Simulation summary

Formula; Space group; System; Functional; Remark; Result
AlY; -; (001) thin film, ca. 11 Å thick, outermost aluminum exchanged for gallium; HSE06; -; electronic DOS in a window of about ±0.2 eV centered on the Fermi energy 0.597 states/eV per atom
Y5ZrSb6; C2/m; (010) surface, 6.4 Å film; PBEsol; -; electronic DOS in a window of about ±0.2 eV centered on the Fermi energy 0.640 states/eV per atom
Ag4Mg2Sr; I4/mmm; (100) slab, 10.7 Å slab; r²SCAN; doubtful; electronic DOS in a window of about ±0.2 eV centered on the Fermi energy 0.422 states/eV per atom
Ru2MoNb3; Cmmm; -; PBEsol; -; "electronic DOS in a window of about ±0.2 eV centered on the Fermi energy 0.754 states/eV per atom; GH 91.55 GPa; E_Hill 244.8 GPa; Hill-averaged Poisson ratio 0.337; longitudinal sound velocity vl (polycrystalline) 6.050 km/s; transverse sound velocity vt of the polycrystalline aggregate 3.002 km/s"
Zn2PdBa; R3m; -; HSE06; -; "electronic DOS in a window of about ±0.2 eV centered on the Fermi energy 0.493 states/eV per atom; mean Fermi velocity ⟨vF⟩ 6.254 10⁵ m/s"
IrCo2Al4; R-3m; (0001) surface, 19.4 Å film; r²SCAN+rVV10; -; electronic DOS in a window of about ±0.2 eV centered on the Fermi energy 0.582 states/eV per atom
Ru3Ir; P63/mmc; -; HISS; -; electronic DOS in a window of about ±0.2 eV centered on the Fermi energy 0.689 states/eV per atom
GdNi4As2; P42/mnm; (100) surface, 7.2 Å film; r²SCAN; -; "electronic DOS in a window of about ±0.2 eV centered on the Fermi energy 0.798 states/eV per atom; spin polarization near EF -22.22 %; maximum spin magnetic moment on a single atom 6.842 Bohr magnetons"